Computed values

formula; symmetry; functional; result
ordered GeSe0.5S0.5; R3m; rev-vdW-DF2; "mass per unit volume 4.88 g/cm³; energy relative to competing phases 22 meV/atom"
RbOF; I4mm; r2SCAN; "mass per unit volume 3.48 g/cm³; crystal binding energy relative to isolated atoms 2.68 eV atom⁻¹"